Simulation summary

Calculations on NbRu (space group P4/nmm) with HSE06 yield a calculated band gap Eg of 0.00 eV.

Calculations on lanthanum orthoferrite (space group Imma) with PBEsol+DMFT yield a calculated band gap Eg of 2.60 eV.